DFT results

Compound, Space group, Case, observed, Functional, Calculated band gap [eV]
KSrHf2O6, P4/mmm, -, -, optB88-vdW+U, 0.00
Mg4Bi6O13, Amm2, -, -, HISS, 3.56
Pd4Se, P-421c, -1% biaxial strain in the (001) plane, "unstrained Pd4Se (P-421c): band gap = 0 eV (a metal, no gap)", r2SCAN+SOC, 0.00
Sc5Al2N7, R-3m, +0.5% biaxial strain in the (0001) plane, -, HISS, 1.90
Sn6SiO8, F-43m, -, -, HISS, 2.49
monoclinic zirconium molybdate, C2/c, -, -, B1WC, 4.28
TaCo2Al3, P4/mmm, -, -, PBEsol, 0.00
AlB2N3, P63mc, -, -, HSE06, 5.31
Li2YBiTe4, P2/m, -, -, GW (G0W0 from r2SCAN), 1.98
NaMgAsO4, I-4, -, -, LDA, 3.87
Ba3SrAu2O4I2, Cm, -, -, HSE06, 3.43
Ba4FeCuO6, C2/m, -, -, HSE06, 2.71
Ba2SrB2O6, R-3m, -, -, r2SCAN, 4.17
vacancy-ordered double perovskite rubidium hexachlorotitanate, -, -, -, HSE06, 3.50
HfWTi2Si4, Pmm2, -, -, MS-PBEl, 0.00
Sn4Si3GeSe12, P1, -, -, evGW0@PBEsol, 1.89